## aluminum nitride (AlN), complex formed by a gallium atom occupying an aluminum lattice site and a zirconium atom occupying an aluminum lattice site (Ga_Al–Zr_Al), charge 0, spin 1/2, about Cs symmetry, nucleus: Zr with 5 N at 2.06 to 2.72 Å, part of the defect and with the most spin
HSE results
remark: hardly checked against measurements for such a metal; much of the isotropic part may be the PAW potential's error; the isotropic part is numerically unsure by about 3 MHz; the orbital term is left out, and may be large; the isotropic part lacks core polarization
⁹¹Zr hyperfine interaction tensor eigenvalue closest to zero: 60.8 MHz
intermediate-magnitude principal value of the ⁹¹Zr hyperfine tensor: 76.0 MHz
zirconium-91 principal hyperfine coupling (largest in magnitude): 123 MHz

## HfZrO4 in Pc, Al on Zr's site next to W on Hf's site, polar orthorhombic phase, Hf and Zr in alternate (001) planes, charge -2, spin 3/2, about C1 symmetry, nucleus: Zr with 7 O at 2.05 to 2.24 Å, 3.42 Å from the atom with the most spin
HSE results
remark: hardly checked against measurements for such a metal; the isotropic part is numerically unsure by about 3 MHz; the isotropic part lacks core polarization
⁹¹Zr hyperfine interaction tensor eigenvalue closest to zero: -5.10 MHz
intermediate-magnitude principal value of the ⁹¹Zr hyperfine tensor: -5.74 MHz
zirconium-91 principal hyperfine coupling (largest in magnitude): -6.20 MHz

## monoclinic zirconia in No. 14, barium atom occupying a zirconium lattice site (Ba_Zr), charge -1, spin 1/2, about C1 symmetry, nucleus: Zr with 7 O at 2.05 to 2.23 Å, 2.19 Å from the atom with the most spin
HSE results
remark: this charge is never the stable one; the isotropic part is numerically unsure by about 3 MHz; the isotropic part lacks core polarization
⁹¹Zr hyperfine interaction tensor eigenvalue closest to zero: 5.47 MHz
intermediate-magnitude principal value of the ⁹¹Zr hyperfine tensor: 5.68 MHz
zirconium-91 principal hyperfine coupling (largest in magnitude): 6.49 MHz